Computed values

At the r²SCAN level, Sc<sub>5</sub>Ge<sub>3</sub> (P6<sub>3</sub>/mcm) shows a formation energy of -0.92 eV atom⁻¹.
According to r²SCAN+rVV10, chalcopyrite AgGaS<sub>2</sub> has a formation energy of -0.62 eV atom⁻¹. In the lab, it shows a formation enthalpy of -302.8 kJ/mol (298 K, EMF).
At the r²SCAN level, RbK2(CO3)F (C2) shows a formation energy of -2.15 eV atom⁻¹.
According to r²SCAN, LaFeSi (P4/nmm) has a formation energy of -0.48 eV atom⁻¹.
According to r²SCAN, Rh<sub>4</sub>InAs<sub>3</sub> (Imm2) has a formation energy of -0.55 eV atom⁻¹.
At the HSE level, Ni<sub>2</sub>GeO<sub>4</sub> (Fd-3m) shows a formation energy of -1.64 eV atom⁻¹.
According to r²SCAN+U, Li<sub>2</sub>Fe<sub>5</sub>Si<sub>5</sub>O<sub>16</sub> (P1) has a formation energy of -2.43 eV atom⁻¹.
At the r²SCAN level, Ba3CaRu2O9 (P63/mmc) shows a formation energy of -2.38 eV atom⁻¹.